Computed values

formula; case; theory; remark; gallium-71 quadrupolar coupling C_Q [MHz]
non-crystalline In–Ga–Zn oxide with [In]:[Ga]:[Zn] = 1:4:1; "Ga atom (bonded to 4 O; 2.43 Å from the defect) at an O vacancy (charge 0; the missing O was bonded to 3 Ga; nearest metals Ga at 1.4 Å, Ga at 1.7 Å, Ga at 2.4 Å, Ga at 3.5 Å and In at 3.6 Å)"; HSE06 on r2SCAN geometries; "such values missed their lab check; a learned potential made the glass"; 27.1